## alpha-quartz SiO2 (P3221), Cd on Si's site, charge +2, spin 2, about C2 symmetry, nucleus: O with 1 Si at 1.68 Å and 1 Cd at 2.13 Å, with the most spin, mean of 4 alike
HSE06 results
remark: a lower, rearranged state exists; the ground state is unsure
atomic p spin population ρ$_{p}$ (PAW sphere): 0.692 electrons

## hafnium dioxide (Pca2$_{1}$), F at the O position paired with Y at the Hf position, charge +1, spin 1/2, on the O site with 3 Hf at a mean 2.10 Å, about C1 symmetry, nucleus: O with 3 Hf at 2.04 to 2.28 Å, 2.39 Å from the atom with the most spin
r2SCAN on HSE06 geometries results
remark: the electron may be partly the host's own
quadrupolar coupling constant χ of oxygen-17: -4.11 MHz
integrated spin magnetization in the atom's Voronoi volume: 0.267 electrons